First-principles data

Task: estimate the r2SCAN result for SrTi(PO4)2 (C2/c).
Answer: aa component of the lattice thermal conductivity tensor at 300 K (BTE with r2SCAN force constants) 1.90 W/(m K), lattice thermal cond. κ_latt ∥ b (T = 300 K, r2SCAN, Boltzmann eq.) 3.42 W/(m K), κL along c at 300 K (r2SCAN-BTE) 2.52 W/(m K), Λ at κ_cum/κL = 0.5 (r2SCAN phonon BTE, 300 K) 12.6 nm, directionally averaged lattice thermal conductivity κl at 300 K for a monoisotopic composition (Peierls–Boltzmann equation, r2SCAN) 2.61 W/(m K) and proportion of heat-carrying phonon scattering due to four-phonon interactions in an r2SCAN BTE calculation at 300 K 10.3 %

Q: What does r2SCAN+rVV10 give for Hg2GeSiP4 (I-4, no. 82)?
A: The aa component of the lattice thermal conductivity tensor at 300 K (BTE with r2SCAN force constants) is 2.84 W/(m K), the lattice thermal cond. κ_latt ∥ b (T = 300 K, r2SCAN, Boltzmann eq.) is 2.84 W/(m K), the κL along c at 300 K (r2SCAN-BTE) is 2.39 W/(m K), the Λ at κ_cum/κL = 0.5 (r2SCAN phonon BTE, 300 K) is 85.1 nm, the directionally averaged lattice thermal conductivity κl at 300 K for a monoisotopic composition (Peierls–Boltzmann equation, r2SCAN) is 2.75 W/(m K) and the proportion of heat-carrying phonon scattering due to four-phonon interactions in an r2SCAN BTE calculation at 300 K is 25.2 %.

Q: What does r2SCAN+rVV10 give for ordered Mg0.2Cd0.8Se (I-4, no. 82)?
A: The aa component of the lattice thermal conductivity tensor at 300 K (BTE with r2SCAN force constants) is 4.53 W/(m K), the lattice thermal cond. κ_latt ∥ b (T = 300 K, r2SCAN, Boltzmann eq.) is 4.53 W/(m K), the κL along c at 300 K (r2SCAN-BTE) is 3.85 W/(m K), the Λ at κ_cum/κL = 0.5 (r2SCAN phonon BTE, 300 K) is 170.4 nm, the directionally averaged lattice thermal conductivity κl at 300 K for a monoisotopic composition (Peierls–Boltzmann equation, r2SCAN) is 4.35 W/(m K) and the proportion of heat-carrying phonon scattering due to four-phonon interactions in an r2SCAN BTE calculation at 300 K is 21.8 %.

Task: estimate the r2SCAN result for Ag2CdSiSe2S2 (C2).
Answer: aa component of the lattice thermal conductivity tensor at 300 K (BTE with r2SCAN force constants) 0.41 W/(m K), lattice thermal cond. κ_latt ∥ b (T = 300 K, r2SCAN, Boltzmann eq.) 0.44 W/(m K), κL along c at 300 K (r2SCAN-BTE) 0.51 W/(m K), Λ at κ_cum/κL = 0.5 (r2SCAN phonon BTE, 300 K) 8.1 nm, directionally averaged lattice thermal conductivity κl at 300 K for a monoisotopic composition (Peierls–Boltzmann equation, r2SCAN) 0.45 W/(m K) and proportion of heat-carrying phonon scattering due to four-phonon interactions in an r2SCAN BTE calculation at 300 K 30.8 %

Q: What does r2SCAN give for Ga2Cu2Te3Se (C2, no. 5)?
A: The aa component of the lattice thermal conductivity tensor at 300 K (BTE with r2SCAN force constants) is 9.35 W/(m K), the lattice thermal cond. κ_latt ∥ b (T = 300 K, r2SCAN, Boltzmann eq.) is 8.73 W/(m K), the κL along c at 300 K (r2SCAN-BTE) is 8.84 W/(m K), the Λ at κ_cum/κL = 0.5 (r2SCAN phonon BTE, 300 K) is 134.6 nm, the directionally averaged lattice thermal conductivity κl at 300 K for a monoisotopic composition (Peierls–Boltzmann equation, r2SCAN) is 9.14 W/(m K) and the proportion of heat-carrying phonon scattering due to four-phonon interactions in an r2SCAN BTE calculation at 300 K is 13.1 %.

Q: What does r2SCAN give for InRbTe2 (I4/mcm, no. 140)?
A: The aa component of the lattice thermal conductivity tensor at 300 K (BTE with r2SCAN force constants) is 0.69 W/(m K), the lattice thermal cond. κ_latt ∥ b (T = 300 K, r2SCAN, Boltzmann eq.) is 0.69 W/(m K), the κL along c at 300 K (r2SCAN-BTE) is 2.09 W/(m K), the Λ at κ_cum/κL = 0.5 (r2SCAN phonon BTE, 300 K) is 11.1 nm, the directionally averaged lattice thermal conductivity κl at 300 K for a monoisotopic composition (Peierls–Boltzmann equation, r2SCAN) is 1.17 W/(m K) and the proportion of heat-carrying phonon scattering due to four-phonon interactions in an r2SCAN BTE calculation at 300 K is 16.5 %.

Q: What does r2SCAN give for Zn7CaO8 (P3m1, no. 156)?
A: The aa component of the lattice thermal conductivity tensor at 300 K (BTE with r2SCAN force constants) is 12.71 W/(m K), the lattice thermal cond. κ_latt ∥ b (T = 300 K, r2SCAN, Boltzmann eq.) is 12.71 W/(m K), the κL along c at 300 K (r2SCAN-BTE) is 13.91 W/(m K), the Λ at κ_cum/κL = 0.5 (r2SCAN phonon BTE, 300 K) is 41.4 nm, the directionally averaged lattice thermal conductivity κl at 300 K for a monoisotopic composition (Peierls–Boltzmann equation, r2SCAN) is 13.76 W/(m K) and the proportion of heat-carrying phonon scattering due to four-phonon interactions in an r2SCAN BTE calculation at 300 K is 8.1 %.

Q: What does r2SCAN+rVV10 give for ordered Mg0.5Hg0.5Te (R3m, no. 160)?
A: The aa component of the lattice thermal conductivity tensor at 300 K (BTE with r2SCAN force constants) is 1.77 W/(m K), the lattice thermal cond. κ_latt ∥ b (T = 300 K, r2SCAN, Boltzmann eq.) is 1.77 W/(m K), the κL along c at 300 K (r2SCAN-BTE) is 1.13 W/(m K), the Λ at κ_cum/κL = 0.5 (r2SCAN phonon BTE, 300 K) is 16.8 nm, the directionally averaged lattice thermal conductivity κl at 300 K for a monoisotopic composition (Peierls–Boltzmann equation, r2SCAN) is 1.57 W/(m K) and the proportion of heat-carrying phonon scattering due to four-phonon interactions in an r2SCAN BTE calculation at 300 K is 34.4 %.

Task: estimate the r2SCAN+rVV10 result for ilmenite CdTiO3 (R-3).
Answer: aa component of the lattice thermal conductivity tensor at 300 K (BTE with r2SCAN force constants) 7.16 W/(m K), lattice thermal cond. κ_latt ∥ b (T = 300 K, r2SCAN, Boltzmann eq.) 7.16 W/(m K), κL along c at 300 K (r2SCAN-BTE) 6.11 W/(m K), Λ at κ_cum/κL = 0.5 (r2SCAN phonon BTE, 300 K) 62.5 nm, directionally averaged lattice thermal conductivity κl at 300 K for a monoisotopic composition (Peierls–Boltzmann equation, r2SCAN) 6.88 W/(m K) and proportion of heat-carrying phonon scattering due to four-phonon interactions in an r2SCAN BTE calculation at 300 K 6.7 %

Task: estimate the r2SCAN result for WSc6O12 (R-3, no. 148).
Answer: aa component of the lattice thermal conductivity tensor at 300 K (BTE with r2SCAN force constants) 5.33 W/(m K), lattice thermal cond. κ_latt ∥ b (T = 300 K, r2SCAN, Boltzmann eq.) 5.33 W/(m K), κL along c at 300 K (r2SCAN-BTE) 7.10 W/(m K), Λ at κ_cum/κL = 0.5 (r2SCAN phonon BTE, 300 K) 53.1 nm, directionally averaged lattice thermal conductivity κl at 300 K for a monoisotopic composition (Peierls–Boltzmann equation, r2SCAN) 5.92 W/(m K) and proportion of heat-carrying phonon scattering due to four-phonon interactions in an r2SCAN BTE calculation at 300 K 8.0 %

Q: What does r2SCAN give for MoSr3N4 (C2/c, no. 15)?
A: The aa component of the lattice thermal conductivity tensor at 300 K (BTE with r2SCAN force constants) is 1.65 W/(m K), the lattice thermal cond. κ_latt ∥ b (T = 300 K, r2SCAN, Boltzmann eq.) is 1.63 W/(m K), the κL along c at 300 K (r2SCAN-BTE) is 2.09 W/(m K), the Λ at κ_cum/κL = 0.5 (r2SCAN phonon BTE, 300 K) is 37.8 nm, the directionally averaged lattice thermal conductivity κl at 300 K for a monoisotopic composition (Peierls–Boltzmann equation, r2SCAN) is 1.78 W/(m K) and the proportion of heat-carrying phonon scattering due to four-phonon interactions in an r2SCAN BTE calculation at 300 K is 8.0 %.

Task: estimate the r2SCAN+rVV10 result for GaLiPo2 (I-42d, no. 122).
Answer: aa component of the lattice thermal conductivity tensor at 300 K (BTE with r2SCAN force constants) 1.86 W/(m K), lattice thermal cond. κ_latt ∥ b (T = 300 K, r2SCAN, Boltzmann eq.) 1.86 W/(m K), κL along c at 300 K (r2SCAN-BTE) 2.10 W/(m K), Λ at κ_cum/κL = 0.5 (r2SCAN phonon BTE, 300 K) 26.6 nm, directionally averaged lattice thermal conductivity κl at 300 K for a monoisotopic composition (Peierls–Boltzmann equation, r2SCAN) 1.95 W/(m K) and proportion of heat-carrying phonon scattering due to four-phonon interactions in an r2SCAN BTE calculation at 300 K 22.8 %